compound, symmetry, case, functional, remark, result, experiment
half-Heusler TiIrSb, No. 216, -, r²SCAN, -, mean atomic volume 19 Å³/atom, -
Sn₂TiS₃Se₃, No. 156, at p = 1 GPa, PBEsol+SOC, doubtful: the gap is so narrow that the bands may be crossed or inverted, calculated electronic band gap 0.1 eV, -
Ca₂MgSe₃, No. 164, -, GGA-PBEsol, -, CBM effective mass 0.40 m_0, -
MgAg₂GeS₄, No. 121, -, SevenNet-l3i5 (machine-learned potential), -, ΔH_f -0.5 eV per atom, -
Nb3VAu4Al4, C2/m, -, r²SCAN, -, magnetic moment per atom 0.2 μB per atom, -
MoGeO₂, No. 12, -2% (010) biaxial strain, r²SCAN, -, mean atomic volume 11 Å³/atom, -
Cu₈SF₆, No. 148, -, AK13, -, CBM effective mass 0.78 m_0, -
RuSi, No. 62, -, GGA-PBEsol, -, electronic DOS in a window of about ±0.2 eV centered on the Fermi energy 0.654 states/eV per atom, -
BaLaHf2O5, P4/mmm, -, HSE, -, electronic DOS in a window of about ±0.2 eV centered on the Fermi energy 0.106 states/eV per atom, -
IrIn, No. 221, -, r²SCAN+SOC, -, electronic DOS in a window of about ±0.4 eV centered on the Fermi energy 0.508 states/eV per atom, -
ScCo₂Pb, No. 225, -, HSE, doubtful, Hill-averaged shear modulus G_H 48.92 GPa; polycrystalline Young's modulus (Hill) 123.6 GPa; elastic stiffness constant C11 127.4 GPa; elastic stiffness constant C12 67.00 GPa; elastic stiffness constant C44 67.62 GPa; Voigt-Reuss-Hill Poisson ratio ν_VRH 0.264, -
MoPd5, Cmmm, -, EAM (force field), -, min. optical phonon freq. at Γ (imag. as negative) 108.0 cm^-1, -
MgCd₄SeS₄, No. 82, -, PBEsol+D3(BJ), -, mean atomic volume 25 Å³/atom, -
CaHgBr₂, No. 166, -, HSE, -, calculated electronic band gap 3.8 eV, -
HFeO2, P1, -, MN15, -, maximum site-projected spin moment 4.194 Bohr magnetons, "HFeO2 (goethite, Pnma): ordered moment = 3.8 μB (for Fe)"
Ba₃Mg₃Pd₃Zn₂Cd, No. 8, -, MACE-MPA-0 (machine-learned potential), -, "Hill-averaged shear modulus G_H 14.62 GPa; polycrystalline Young's modulus (Hill) 37.88 GPa; maximum zone-centre vibrational frequency of the computational cell 256.9 cm^-1; E_mix (ref. BaMgPdZn and BaMgPdCd, both R3m) 1.332 meV atom⁻¹; Voigt-Reuss-Hill Poisson ratio ν_VRH 0.296; v_L (polycrystal) 3.115 km s⁻¹", -